Simulation summary

When Pb4Sn5Si3 (space group P3m1) (+1.5% isotropic strain within the (11-20) plane) is calculated with PET-OMat-S (machine-learned potential), the E_strain is 3.098 meV per atom and the average in-plane normal stress (+ tensile, − compressive) is 0.945 GPa.

When Zn2Cd3MgSe6 (space group P3m1) is calculated with DFT (PBEsol), the volume is 25.9 A^3/atom.